the gas-phase reaction Ge(OEt)4 + HF → GeF(OEt)3 + EtOH was studied in transition-state theory on CCSD(T)//PBE0-D3(BJ) (remark: not checked against measurements; the barrier from the reactants' complex may be much higher), where its log10 of the pseudo-first-order rate constant in s⁻¹ at 100 Pa of co-reactant and 200 °C equals -1.0, its log10 of the pseudo-first-order rate constant in s⁻¹ at 100 Pa of co-reactant and 300 °C equals -0.4 and its log10 of the pseudo-first-order rate constant in s⁻¹ at 100 Pa of co-reactant and 400 °C equals 0.1.
the gas-phase reaction VH4 + NH3 → VH3(NH2) + H2 was studied in transition-state theory on ωB97M(2)//PBE0-D3(BJ) (remark: not checked against measurements; the reactants first form a complex; the barrier from the reactants' complex may be much higher; at the collision or kT/h limit), where its log10 of the pseudo-first-order rate constant in s⁻¹ at 100 Pa of co-reactant and 300 °C equals 7.0 and its log10 of the pseudo-first-order rate constant in s⁻¹ at 100 Pa of co-reactant and 400 °C equals 6.9.
Within transition-state theory on PBE0-D3(BJ), the gas-phase reaction WCl6 + HF → WFCl5 + HCl (remark: not checked against measurements; the barrier from the reactants' complex may be much higher) is found to have a log10 of the pseudo-first-order rate constant in s⁻¹ at 100 Pa of co-reactant and 200 °C of -6.5, a log10 of the pseudo-first-order rate constant in s⁻¹ at 100 Pa of co-reactant and 300 °C of -4.8 and a log10 of the pseudo-first-order rate constant in s⁻¹ at 100 Pa of co-reactant and 400 °C of -3.5.
the gas-phase reaction TiCp2Cl2 + H2 → TiCp2HCl + HCl was studied in transition-state theory on CCSD(T)//PBE0-D3(BJ) (remark: not checked against measurements), where its log10 of the pseudo-first-order rate constant in s⁻¹ at 100 Pa of co-reactant and 200 °C equals -11.4, its log10 of the pseudo-first-order rate constant in s⁻¹ at 100 Pa of co-reactant and 300 °C equals -8.8 and its log10 of the pseudo-first-order rate constant in s⁻¹ at 100 Pa of co-reactant and 400 °C equals -6.9.
Within transition-state theory on r2SCAN-D4//PBE0-D3(BJ), the gas-phase reaction P(NEt2)3 + NH3 → P(NH2)(NEt2)2 + HNEt2 (remark: not checked against measurements; the barrier from the reactants' complex may be much higher) is found to have a log10 of the pseudo-first-order rate constant in s⁻¹ at 100 Pa of co-reactant and 200 °C of -20.1, a log10 of the pseudo-first-order rate constant in s⁻¹ at 100 Pa of co-reactant and 300 °C of -16.2 and a log10 of the pseudo-first-order rate constant in s⁻¹ at 100 Pa of co-reactant and 400 °C of -13.5.
the gas-phase reaction TeF2 + NH3 → TeF(NH2) + HF was studied in transition-state theory on ωB97M-V//PBE0-D3(BJ) (remark: not checked against measurements; the barrier from the reactants' complex may be much higher), where its log10 of the pseudo-first-order rate constant in s⁻¹ at 100 Pa of co-reactant and 200 °C equals -5.0, its log10 of the pseudo-first-order rate constant in s⁻¹ at 100 Pa of co-reactant and 300 °C equals -3.7 and its log10 of the pseudo-first-order rate constant in s⁻¹ at 100 Pa of co-reactant and 400 °C equals -2.8.
the gas-phase reaction ZrCl4 + HF → ZrFCl3 + HCl was studied in transition-state theory on r2SCAN-D4//PBE0-D3(BJ) (remark: not checked against measurements; the reactants first form a complex; the barrier from the reactants' complex may be much higher), where its log10 of the pseudo-first-order rate constant in s⁻¹ at 100 Pa of co-reactant and 200 °C equals 4.8, its log10 of the pseudo-first-order rate constant in s⁻¹ at 100 Pa of co-reactant and 300 °C equals 4.6 and its log10 of the pseudo-first-order rate constant in s⁻¹ at 100 Pa of co-reactant and 400 °C equals 4.5.
the gas-phase reaction GeMe4 + H2S → GeMe3(SH) + CH4 was studied in transition-state theory on ωB97M-V//PBE0-D3(BJ) (remark: not checked against measurements; the barrier from the reactants' complex may be much higher), where its log10 of the pseudo-first-order rate constant in s⁻¹ at 100 Pa of co-reactant and 200 °C equals -19.5, its log10 of the pseudo-first-order rate constant in s⁻¹ at 100 Pa of co-reactant and 300 °C equals -15.5 and its log10 of the pseudo-first-order rate constant in s⁻¹ at 100 Pa of co-reactant and 400 °C equals -12.6.
the gas-phase reaction Si(NCO)4 + H2O → Si(NCO)3(OH) + HNCO was studied in transition-state theory on ωB97M(2)//PBE0-D3(BJ) (remark: not checked against measurements; the barrier from the reactants' complex may be much higher), where its log10 of the pseudo-first-order rate constant in s⁻¹ at 100 Pa of co-reactant and 200 °C equals -10.0, its log10 of the pseudo-first-order rate constant in s⁻¹ at 100 Pa of co-reactant and 300 °C equals -7.9 and its log10 of the pseudo-first-order rate constant in s⁻¹ at 100 Pa of co-reactant and 400 °C equals -6.3.
the gas-phase reaction Pt(dmap)2 + H2O → Pt(OH)(dmap) + Hdmap (dmap: 1-dimethylamino-2-propoxo) was studied in transition-state theory on CCSD(T)//PBE0-D3(BJ) (remark: not checked against measurements; the saddle lies below the separated products; the barrier from the reactants' complex may be much higher), where its log10 of the pseudo-first-order rate constant in s⁻¹ at 100 Pa of co-reactant and 200 °C equals -11.6, its log10 of the pseudo-first-order rate constant in s⁻¹ at 100 Pa of co-reactant and 300 °C equals -7.8 and its log10 of the pseudo-first-order rate constant in s⁻¹ at 100 Pa of co-reactant and 400 °C equals -5.7.
the gas-phase reaction V(NMe2)4 + H2O → V(NMe2)3(OH) + HNMe2 was studied in transition-state theory on ωB97M-V//PBE0-D3(BJ) (remark: not checked against measurements; the barrier from the reactants' complex may be much higher), where its log10 of the pseudo-first-order rate constant in s⁻¹ at 100 Pa of co-reactant and 200 °C equals 0.3, its log10 of the pseudo-first-order rate constant in s⁻¹ at 100 Pa of co-reactant and 300 °C equals 0.7 and its log10 of the pseudo-first-order rate constant in s⁻¹ at 100 Pa of co-reactant and 400 °C equals 1.0.
Within transition-state theory on PBE0-D3(BJ), the gas-phase reaction SiH3Cl + H2O → SiH2Cl(OH) + H2 (remark: not checked against measurements; the barrier from the reactants' complex may be much higher) is found to have a log10 of the pseudo-first-order rate constant in s⁻¹ at 100 Pa of co-reactant and 200 °C of -10.3, a log10 of the pseudo-first-order rate constant in s⁻¹ at 100 Pa of co-reactant and 300 °C of -8.0 and a log10 of the pseudo-first-order rate constant in s⁻¹ at 100 Pa of co-reactant and 400 °C of -6.3.